Simulation summary

HSE06@PBE run on Ga4Al3As7 (space group Cm), 48% unlike-species pairs, Cm ordering finished: calculated band gap E_g = 1.81 eV
non-SCC DFTB+LJ (tight binding) run on h-BN (space group P63/mmc), -2.4% uniaxial strain along [0001], other dimensions held finished: calculated band gap E_g = 3.29 eV; vs measured: unstrained BN (hexagonal, P63/mmc): band gap 6.0 eV (direct)
r²SCAN+D3(BJ)-ATM run on WNbO4 (space group P-6m2) finished: calculated band gap E_g = 0.00 eV
DFT-LDA run on YCu (space group Pm-3m), under 1 GPa finished: calculated band gap E_g = 0.00 eV; vs measured: YCu (B2 (CsCl type), Pm-3m) at ambient pressure: band gap 0 eV (a metal, no gap)